In3AlGa2Sb6 [P31m] by AM05 (remark: doubtful: it includes the strain energy of another functional's geometry) → energy of mixing ΔE_mix (reference states: InGaSb2 and InAlSb2, both in space group P3m1) 1.257 meV atom⁻¹